PET-OMat-S (machine-learned potential) run on TiMnCo6 [P4/mmm] finished: mean atomic volume = 11 Å³/atom
PET-OMat-S+D3(BJ) (machine-learned potential) run on orthorhombic ZnHg3S2Se2 [Cmm2], -3% uniaxial deformation along [100], cell otherwise fixed finished: strain energy = 5.680 meV per atom, uniaxial normal stress (compression negative) = -2.305 GPa
DFT-LDA run on orthorhombic VTaMo2Se8 [Pmm2] finished: density of states N(E) averaged over approximately E_F ± 0.4 eV = 0.592 states/eV per atom, largest single-site spin moment (m_max) = 0.001 μB
SevenNet-l3i5 (machine-learned potential) run on monoclinic SnZrCa2O6 [Pm] finished: mean atomic volume = 14 Å³/atom
r2SCAN meta-GGA run on tetragonal PdMn2Zr3 [P4/mmm] finished: ρ_calc = 8.036 g/cm^3, average nearest-neighbour interatomic distance = 2.751 Å, lattice parameter a = 3.227 Å, mean first-shell distance at the Zr site = 2.958 Å
r2SCAN meta-GGA run on monoclinic SnMg3Si2O8 [C2/m], +2% biaxial strain parallel to (100) finished: mean atomic volume = 12 Å³/atom
PBEsol+DMFT run on Ni5Ge [C2/m], on the lattice of Pd5Ge finished: largest long-lived d-shell local moment in the paramagnetic state = 0.541 μB, maximum short-time (τ = 0) d-shell moment = 1.045 μB, QP mass enhancement = 2.809
r2SCAN meta-GGA run on tetragonal CuLi3Ir8Ge4 [I4/mmm] finished: computed bandgap energy = 0.0 eV